Calculated properties

Crystal	System	Functional	Remark	Integrated IR absorption intensity per cell, polarised along the surface normal [km/mol]
alpha-cristobalite SiO2 (101) surface carrying 4.9 × 10¹⁴ single silanols/cm²	band of the bend of OH bonded to Hf and Si (one mode per cell) at the reacting site after the step O-HfCl3* + Me2NNH2 → O-HfCl2(NHNMe2)* + HCl (earlier: HfCl4 binds at O-H and loses Cl as HCl), in-plane cell area of 1.6 nm²	rev-vdW-DF2	not checked against measurements; the product may have lower forms	15